DFT results

At the r²SCAN level, an extra F atom in amorphous TaC (in one cell, at the most stable site, with nearby atoms Ta 2.08, Ta 2.34, Ta 2.40 Å away, without zero-point energy) (remark: not checked against measurements; a site's energy may be too low, if the glass itself settled; a most stable site has a host atom moved to another place, and a lower one may have been missed; a learned potential made the glass) shows a solution energy at the most stable site (per atom, from F2 gas) of -3.82 eV. At the RPBE on rescaled r2SCAN geometries level, an added oxygen atom in amorphous Ta₃₆Si₁₄N₅₀ (one simulated sample, most stable site, local environment of Ta at 2.09, 2.23, 2.26 and 2.42 Å, neglecting zero-point motion) (remark: not checked against measurements; a cell of the glass isn't fully settled; a most stable site has a host atom moved to another place, and a lower one may have been missed; a learned potential made the glass) shows a solution energy at the most stable site (per atom, from triplet O2 gas) of -3.63 eV. At the RPBE on rescaled r2SCAN geometries level, an added chlorine atom in amorphous Mo₂C (in one cell, at the most stable site, with nearby atoms Mo 2.34, Mo 2.41, Mo 2.44, Mo 2.54, Mo 2.70, Mo 2.95, Mo 2.99 Å away, without zero-point energy) (remark: not checked against measurements; the glass itself settled at a site, which makes this unsure; a most stable site has a host atom moved to another place, and a lower one may have been missed; a learned potential made the glass) shows a solution energy at the most stable site (per atom, from Cl2 gas) of 1.62 eV. According to r²SCAN, an extra S atom in amorphous MoN (in one cell, at the most stable site, with nearby atoms Mo 2.39, Mo 2.44, Mo 2.52, Mo 2.54, Mo 2.60, N 2.73, Mo 2.77, Mo 2.90 Å away, without zero-point energy) (remark: not checked against measurements; a most stable site has a host atom moved to another place, and a lower one may have been missed; a learned potential made the glass) has a solution energy at the most stable site (per atom, from triplet S2 gas) of -0.98 eV. At the RPBE on rescaled r2SCAN geometries level, an extra H atom in amorphous W2C (in one cell, at the most stable site, with nearby atoms W 1.88, W 1.93, W 2.00 Å away, without zero-point energy) (remark: not checked against measurements; a learned potential made the glass) shows a solution energy at the most stable site (per atom, from H2 gas) of 0.16 eV. At the RPBE on rescaled r2SCAN geometries level, an extra H atom in amorphous Ta50Si20N30 (in one cell, at the most stable site, with nearby atoms Ta 1.85, Ta 1.85, N 2.41 Å away, without zero-point energy) (remark: not checked against measurements; a learned potential made the glass) shows a solution energy at the most stable site (per atom, from H2 gas) of -0.05 eV. According to PBEsol on rescaled r2SCAN geometries, an added nitrogen atom in amorphous Ta₇₅Si₂₅ (single model cell, deepest site, distances to Ta of 2.11, 2.14, 2.15, 2.18, 2.22, 2.32 Å, excluding zero-point vibrations) (remark: not checked against measurements; a learned potential made the glass) has a solution energy at the most stable site (per atom, from N2 gas) of -3.23 eV. According to r²SCAN, an added carbon atom in amorphous Mo₂C (single model cell, deepest site, distances to Mo of 2.12, 2.13, 2.17, 2.19, 2.26, 2.34 Å, excluding zero-point vibrations) (remark: not checked against measurements; a most stable site has a host atom moved to another place, and a lower one may have been missed; a learned potential made the glass) has a solution energy at the most stable site (per atom, from diamond) of -0.31 eV.